Simulation summary

With DFT-PBE, we obtain for CaSn (Cmcm, no. 63) a volume per atom of 30.8 Å^3/atom.